Calculated properties

Q: What does HSEsol give for Sc₂O₂S (scandium oxysulphide) (P6₃/mmc, hexagonal) (under uniaxial strain of +1% in the [11̄00] direction)?
A: The calculated min. direct gap is 3.678 eV.

Q: What does GGA-PBE give for ZnTiWO6 (Cm) (+2% uniaxial strain along [100], other dimensions held)?
A: The calculated band-gap energy is 2.8 eV.

Q: What does MACE-MPA-0 (machine-learned potential) give for CoPdNi₂Si₈ (Cm, monoclinic) (-1.6% isotropic strain within the (001) plane)?
A: The energy difference ΔE with respect to the unstrained lattice is 3.725 meV per atom and the mean in-plane stress (negative in compression) is -2.688 GPa.

Task: estimate the HSE06@PBE result for LaYAl₂O₆ (P4/mmm, tetragonal).
Answer: calculated min. direct gap 5.355 eV

Q: What does PBE+D3(BJ) give for CeO (cerium monoxide) (R3m, rhombohedral) (at 9 GPa) (remark: not the ground state)?
A: The largest local spin magnetic moment μ_spin is 0.561 Bohr magnetons.

Q: What does SCC-DFTB (tight binding) give for 4H-Ag (P63/mmc) (+0.75% uniaxial strain along [1-100])?
A: The average DOS within approximately ±0.2 eV of the Fermi level is 0.346 states/eV per atom, the average Fermi velocity is 11.29 10⁵ m/s, the energy difference ΔE with respect to the unstrained lattice is 0.207 meV per atom and the uniaxial normal stress (compression negative) is 0.440 GPa.

Task: estimate the GFN1-xTB (tight binding) result for ScTi₃N₄ (Pm3̄m, cubic) (+2% isotropic strain within the (001) plane).
Answer: energy difference ΔE with respect to the unstrained lattice 7.589 meV per atom and mean in-plane stress (negative in compression) 5.614 GPa

Q: What does revPBE give for Ag₂CuSn (P2₁/m, monoclinic) (+1% isotropic strain within the (001) plane)?
A: The average DOS within approximately ±0.2 eV of the Fermi level is 0.250 states/eV per atom.

Task: estimate the vdW-DF-cx result for LuPtIn₂ (P4/mmm, tetragonal) (remark: doubtful: it includes the strain energy of another functional's geometry).
Answer: ΔH_f -0.5 eV/atom

Q: What does GGA-PBEsol give for ordered Sn₀.₅Si₀.₂₅Ge₀.₂₅O₂ (Immm, orthorhombic) (-0.75% isotropic strain within the (001) plane)?
A: The directional harmonic mean hole mass ⟨1/m_h*⟩⁻¹ is 1.336 mₑ, the energy difference ΔE with respect to the unstrained lattice is 2.726 meV per atom and the mean in-plane stress (negative in compression) is -5.200 GPa.

Task: estimate the r2SCAN+rVV10 result for brucite-type H₂CoO₂ (+1.6% biaxial strain parallel to (0001), zero out-of-plane strain).
Answer: spin polarization around the Fermi energy -100 %, largest local spin magnetic moment μ_spin 2.709 Bohr magnetons, energy difference ΔE with respect to the unstrained lattice 2.358 meV per atom and mean in-plane stress (negative in compression) 3.183 GPa

Task: estimate the PBE+U result for Li₃MgNi₄O₈ (R3̄m, rhombohedral).
Answer: ΔH_f -1.7 eV/atom